When the reaction Hf-O + H2O → Hf-OH + H-O of one molecule with one Hf-O bond in amorphous Hf2Si2O5N2 (at one 1.89 Å bond picked as typical, with the attacked Hf bonded to 3 O and 2 N, and the leaving O to 1 Si and 1 Hf at an angle of 157° to the bond, in the product) is calculated with r²SCAN+rVV10 (remark: a learned potential made the glass; the attacked bond doesn't fully break), the partial charge of the attacked hafnium from Bader analysis is 2.57 e, the Bader charge on the leaving O atom is -1.48 e, the Bader charge q of the O from the incoming molecule is -1.27 e and the net Bader charge on the transferring H is 0.69 e.